Calculated properties

Mo(110) (clean surface), reaction [C5H7O2]* + Hf(NMe2)4 → NMe2* + [C5H7O2]Hf(NMe2)3* (Hf(NMe2)4 = tetrakis(dimethylamido)hafnium) at a full inhibitor layer of acetylacetone (enol) (bound by Hacac → C5H7O2* + ½ H2; 3.3 per nm²), 1.54 nm² cell
functional: r²SCAN+rVV10
remark: an unconfirmed saddle
Bader charge on the reacting Mo atom in the transition state: 0.33 e
Bader charge on the reacting O atom in the transition state: -1.27 e
Bader charge on the reacting Hf atom in the transition state: 2.47 e
Bader charge on the reacting N atom in the transition state: -1.14 e